Calculated properties

We ran rev-vdW-DF2 on an adlayer of SiF on Si-terminated tetragonal WSi2(112) (1.24 nm² cell) (remark: not checked against measurements; lies above a mixture of thinner and denser layers in rev-vdW-DF2; may be far too high, as forms that rebuild the surface were set aside) and found that its Ē_f per adsorbate (θ = 6.4 nm⁻², zero of energy: HF(g), SiH4(g), H2(g)) is -1.37 eV.

We ran RPBE//rev-vdW-DF2 on an adsorption layer of CHC on the (210) facet of HfSi (silicon termination, cell edges b < c < a) (1.07 nm² cell) (remark: not checked against measurements) and found that its E_form per adsorbate (mean, 0.9 nm⁻², reference states CH4(g), H2(g)) is 3.58 eV, its E_form per adsorbate (mean, 1.9 nm⁻², reference states CH4(g), H2(g)) is 3.59 eV, its E_form per adsorbate (mean, 2.8 nm⁻², reference states CH4(g), H2(g)) is 3.58 eV, its E_form per adsorbate (mean, 3.7 nm⁻², reference states CH4(g), H2(g)) is 3.61 eV, its E_form per adsorbate (mean, 4.7 nm⁻², reference states CH4(g), H2(g)) is 3.79 eV and its E_form per adsorbate (mean, 5.6 nm⁻², reference states CH4(g), H2(g)) is 3.86 eV.